r²SCAN+rVV10 run on hexagonal BaTiSe3 finished: lightness (L*) = 60, CIELAB a* = 5, color parameter b* = 0.00, CIELAB chroma C* = 5
r2SCAN meta-GGA run on Rh2HfAl (P4/mmm, No. 123) finished: lightness (L*) = 70, CIELAB a* = 8, color parameter b* = 3, CIELAB chroma C* = 9
r2SCAN meta-GGA run on AgGa8Al6 (P-3, No. 147) finished: lightness (L*) = 92, CIELAB a* = 0.00, color parameter b* = 0.00, CIELAB chroma C* = 0.00
r²SCAN+rVV10 run on BaSnSb (P4/nmm, No. 129) finished: lightness (L*) = 65, CIELAB a* = 5, color parameter b* = 5, CIELAB chroma C* = 7
r²SCAN+rVV10 run on BaSrPdIn (R3m, No. 160) finished: lightness (L*) = 80, CIELAB a* = -6, color parameter b* = 17, CIELAB chroma C* = 19
r2SCAN meta-GGA run on Sr2Rh3PdSn4 (P-4m2, No. 115) finished: lightness (L*) = 79, CIELAB a* = 1, color parameter b* = 13, CIELAB chroma C* = 13
r2SCAN meta-GGA run on Mg8RhGe2 (C2/m) finished: lightness (L*) = 81, CIELAB a* = 1, color parameter b* = -4, CIELAB chroma C* = 4
r2SCAN meta-GGA run on NbPd3Pt4 (I4/mmm, No. 139) finished: lightness (L*) = 85, CIELAB a* = 0.00, color parameter b* = 5, CIELAB chroma C* = 5
r2SCAN meta-GGA run on BaPdAg2In (Imm2, No. 44) finished: lightness (L*) = 82, CIELAB a* = 2, color parameter b* = 6, CIELAB chroma C* = 7
r2SCAN meta-GGA run on Ti5PdZn2 (I4/mmm) finished: lightness (L*) = 76, CIELAB a* = 5, color parameter b* = -1, CIELAB chroma C* = 5
r2SCAN meta-GGA run on YNiAl2 (Cmmm, No. 65) finished: lightness (L*) = 74, CIELAB a* = 1, color parameter b* = 10, CIELAB chroma C* = 10
r2SCAN meta-GGA run on La4Ni2Ag5 (P2/m, No. 10) finished: lightness (L*) = 79, CIELAB a* = 0.00, color parameter b* = 4, CIELAB chroma C* = 4
r2SCAN meta-GGA run on Sc4Ni3Cu (P4/mmm, No. 123) finished: lightness (L*) = 64, CIELAB a* = 5, color parameter b* = -2, CIELAB chroma C* = 5
r2SCAN meta-GGA run on CaCuAs2 (Pnma) finished: lightness (L*) = 64, CIELAB a* = 0.00, color parameter b* = -9, CIELAB chroma C* = 9
r2SCAN meta-GGA run on C15 ZrCo2 (Fd-3m, No. 227) finished: lightness (L*) = 81, CIELAB a* = 1, color parameter b* = -1, CIELAB chroma C* = 2
r2SCAN meta-GGA run on La2GeN (Cmcm, No. 63) finished: lightness (L*) = 67, CIELAB a* = 1, color parameter b* = 1, CIELAB chroma C* = 1
r2SCAN meta-GGA run on Sr6In5Al (Cmmm) finished: lightness (L*) = 80, CIELAB a* = 5, color parameter b* = -6, CIELAB chroma C* = 8
r2SCAN meta-GGA run on PdTeSe (Pmn21) finished: lightness (L*) = 75, CIELAB a* = 2, color parameter b* = 13, CIELAB chroma C* = 13
r2SCAN meta-GGA run on Mg3Ga7 (C2/m) finished: lightness (L*) = 94, CIELAB a* = 1, color parameter b* = 0.00, CIELAB chroma C* = 1
r²SCAN+rVV10 run on Y6SnGe2Se3 (C2/m, No. 12) finished: lightness (L*) = 66, CIELAB a* = -1, color parameter b* = 1, CIELAB chroma C* = 2
r2SCAN meta-GGA run on Sr3Ag4Zn4 (Immm) finished: lightness (L*) = 89, CIELAB a* = 0.00, color parameter b* = 2, CIELAB chroma C* = 2
r2SCAN meta-GGA run on La4W3N10 (I4/mmm, No. 139) finished: lightness (L*) = 67, CIELAB a* = -1, color parameter b* = -2, CIELAB chroma C* = 2
r2SCAN meta-GGA run on ZnInSn2 (P4/mmm, No. 123) finished: lightness (L*) = 95, CIELAB a* = 0.00, color parameter b* = 0.00, CIELAB chroma C* = 0.00
r2SCAN meta-GGA run on Ca4MgAg3 (P4/mmm, No. 123) finished: lightness (L*) = 81, CIELAB a* = 0.00, color parameter b* = 11, CIELAB chroma C* = 11
r2SCAN meta-GGA run on LaMg2Pt4Al (R-3m) finished: lightness (L*) = 85, CIELAB a* = -3, color parameter b* = 10, CIELAB chroma C* = 11
r2SCAN meta-GGA run on B2 ScCu (Pm-3m) finished: lightness (L*) = 68, CIELAB a* = 7, color parameter b* = 13, CIELAB chroma C* = 14
r2SCAN meta-GGA run on BaCa3Rh (Imm2, No. 44) finished: lightness (L*) = 75, CIELAB a* = 2, color parameter b* = 3, CIELAB chroma C* = 3
r²SCAN+rVV10 run on InSnTe3 (C2/m, No. 12) finished: lightness (L*) = 74, CIELAB a* = -1, color parameter b* = -3, CIELAB chroma C* = 3
r2SCAN meta-GGA run on ZnInGa (C2/m, No. 12) finished: lightness (L*) = 94, CIELAB a* = 0.00, color parameter b* = 0.00, CIELAB chroma C* = 1
r2SCAN meta-GGA run on ZrCu2Ge2 (I4/mmm, No. 139) finished: lightness (L*) = 79, CIELAB a* = -3, color parameter b* = 7, CIELAB chroma C* = 7
r2SCAN meta-GGA run on Zr3Rh2PtZn3 (P-62m, No. 189) finished: lightness (L*) = 79, CIELAB a* = -2, color parameter b* = 1, CIELAB chroma C* = 3
r²SCAN+rVV10 run on La6As5F (C2/m, No. 12) finished: lightness (L*) = 62, CIELAB a* = -1, color parameter b* = 0.00, CIELAB chroma C* = 1